Calculated properties

ScPdGa (#62), (100) surface | PBEsol | surface energy σ 1.52 J/m2
ZnGaPbBi$_3$ (#44) | r²SCAN+rVV10 | shear modulus 16 GPa | modulus of elasticity 42 GPa
Hf$_2$NbMn$_8$Al (#156) | r2SCAN | shear modulus 80 GPa | modulus of elasticity 184 GPa
thallium cerium silver telluride Tl2CeAg2Te4 (C2/m, No. 12) | r²SCAN+rVV10 | total magnetic moment per atom 0.00 μ_B/atom
BeSnAsP (#9) | G₀W₀@r²SCAN | calculated G0W0 band gap 1.58 eV
ScAg$_2$ (#139), (103) surface | r²SCAN+rVV10 | surface energy σ 1.72 J/m2
Nb$_{36}$OsSi$_{23}$ (#25), (110) surface | r2SCAN | surface energy σ 2.21 J/m2
Bi$_2$(SeO$_3$)$_3$ (#14), (10$\bar{1}$) surface | r2SCAN | surface energy σ 0.24 J/m2
BaGa$_2$Se$_4$ (#66) | r²SCAN+rVV10 | cell volume per atom 28.6 Å³/atom
Mg$_6$GaSn$_2$ (#71) | OFR2 | total magnetic moment per atom 0.00 μ_B/atom
PtTe (#166) | rev-vdW-DF2 | formation enthalpy -0.32 eV per atom
Cu$_2$ZnGeTe$_2$S$_2$ (#42) | HSE06+D3 | cell volume per atom 21.9 Å³/atom
La$_2$GdO$_3$ (#164), compare: mixture | BEEF-vdW against the same mixture relaxed again | ΔE vs. competing-phase mixture (BEEF-vdW) 48 meV/atom
Ag$_{16}$Zn$_8$GeSi$_7$Se$_{32}$ (#82), (121) surface | r2SCAN | surface energy σ 0.40 J/m2
FeGeSi$_{30}$ (#1) | r2SCAN | shear modulus 64 GPa | modulus of elasticity 156 GPa
Ba$_{17}$CdCr$_{12}$S$_{36}$ (#1) | HSE06 | calculated bandgap energy 1.57 eV